DFT results

At the r2SCAN+rVV10 level, a surface Ti atom (bonded to 5 O, and to N of the adsorbate; 1.5 Å below the adsorbate-free surface's top heavy atom) beside intact adsorbed SiMe2(NMe2)2 on hydroxylated anatase TiO2(001) at a terminal OH coverage of 4.7 nm⁻² (coverage 0.78 per nm²) (remark: the real surface's full reconstruction is left out; at best metastable, as a reacted form is lower) shows a shortest Ti-O bond distance of 1.82 Å, a largest bond length d(Ti–O) of 2.05 Å and a distance from surface Ti to the bonded N atom of the adsorbate of 2.39 Å.